DFT results

Formula & Case & Functional & Remark & Spin density integrated over the atom's Voronoi cell [electrons] \\
\hline
baddeleyite-type HfO$_{2}$ & calcium at the hafnium position complexed with sulfur at the oxygen position, charge +1, spin 1/2, on the O site with 3 Hf at a mean 2.08 Å, about C1 symmetry, nucleus: S with 1 O at 1.64 Å, 2 Hf at 2.50 to 2.60 Å and 1 Ca at 2.68 Å, part of the defect and with the most spin & r2SCAN on HSE06 geometries & this charge is never the stable one & 0.461 \\
4H-CSi & chlorine at the carbon position complexed with scandium at the silicon position, 4H polytype, charge +1, spin 1/2, on the quasi-cubic site of C and the quasi-cubic site of Si, about Cs symmetry, nucleus: Si with 4 C at 1.87 to 1.90 Å, 3.15 Å from the atom with the most spin, mean of 2 alike & DD-PBE0 on HSE06 geometries & - & 0.019 \\